{"compound": "(101) surface of α-cristobalite SiO₂ with a single-silanol density of 4.9 nm⁻²", "system": "etch step (*O)3SiF + HF(g) → (*O)2SiF2 + *OH (HF breaking the Si-O back bond; biaxially strained by +4%), 1.76 nm² supercell", "method": "transition-state theory on HSE06-D3(BJ)//r²SCAN+rVV10 with a CCSD(T) cluster correction", "remark": "r2SCAN+rVV10 missed its lab check on barriers; a higher saddle may lie on the way", "log base 10 of the number of barrier crossings per second per open site from the gas at 250 °C and 1 Torr": -7.8, "log base 10 of the number of barrier crossings per second per open site from the gas at 600 °C and 1 Torr": -3.6, "log10 of the rate constant in s⁻¹ for passage from the adsorbed state through the TS at 25 °C": -16.9, "log10 of the rate constant in s⁻¹ for passage from the adsorbed state through the TS at 250 °C": -4.2, "log10 of the rate constant in s⁻¹ for passage from the adsorbed state through the TS at 600 °C": 2.5}
{"compound": "(100) surface of LiF", "system": "ligand transfer F* + SiBr4 → Br* + SiFBr3, which hands Br to a top Li atom (originally bonded to 5 F), surface unit cell of 1.18 nm²", "method": "transition-state theory on rev-vdW-DF2//r²SCAN+rVV10", "remark": "r2SCAN+rVV10 missed its lab check on barriers; the saddle may be that of another motion", "log10 of the rate in s⁻¹ at which a free site reacts over the barrier with the gas at 1 Torr, 150 °C": -7.6, "log10 of the rate in s⁻¹ at which a free site reacts over the barrier with the gas at 1 Torr, 250 °C": -6.1, "log10 of the rate in s⁻¹ at which a free site reacts over the barrier with the gas at 1 Torr, 350 °C": -5.0, "lg(k/s⁻¹) at 150 °C, reactant already adsorbed": 0.9, "lg(k/s⁻¹) at 250 °C, reactant already adsorbed": 3.1, "lg(k/s⁻¹) at 350 °C, reactant already adsorbed": 4.5}
{"compound": "otherwise hydrogen-covered silicon (001)-(2×1) surface", "system": "reaction GeH3CH3(g) → GeH2CH3* + H* (dissociative adsorption) at neighbouring atoms of two dimers in one row (bare Si and bare Si), surface cell area 2.36 nm²", "method": "transition-state theory on rev-vdW-DF2//r²SCAN+rVV10", "remark": "r2SCAN+rVV10 missed its lab check on barriers", "decadic logarithm of the rate per available site in 1/s, from the gas phase over the barrier, at 1 Torr and 600 °C": 4.4, "decadic logarithm of the rate per available site in 1/s, from the gas phase over the barrier, at 1 Torr and 800 °C": 4.0, "decadic logarithm of the rate per available site in 1/s, from the gas phase over the barrier, at 1 Torr and 1000 °C": 3.7, "common logarithm of the rate constant in s⁻¹ for the adsorbed reactant to cross the barrier at 400 °C": 11.6, "common logarithm of the rate constant in s⁻¹ for the adsorbed reactant to cross the barrier at 600 °C": 11.7, "common logarithm of the rate constant in s⁻¹ for the adsorbed reactant to cross the barrier at 800 °C": 11.7}
{"compound": "H/Ge(111) at a coverage of one H on every top-layer Ge atom", "system": "etch step (*Ge)GeH2Cl + HF(g) → *GeH + GeH2ClF(g) (HF breaking the last Ge-Ge back bond), 1.25 nm² supercell", "method": "transition-state theory on HSE06-D3(BJ)//r²SCAN+rVV10 with a ωB97M-V cluster correction", "remark": "r2SCAN+rVV10 missed its lab check on barriers", "log base 10 of the number of barrier crossings per second per open site from the gas at 25 °C and 1 Torr": -27.5, "log base 10 of the number of barrier crossings per second per open site from the gas at 250 °C and 1 Torr": -14.5, "log base 10 of the number of barrier crossings per second per open site from the gas at 600 °C and 1 Torr": -7.4, "log10 of the rate constant in s⁻¹ for passage from the adsorbed state through the TS at 25 °C": -22.3, "log10 of the rate constant in s⁻¹ for passage from the adsorbed state through the TS at 250 °C": -7.6}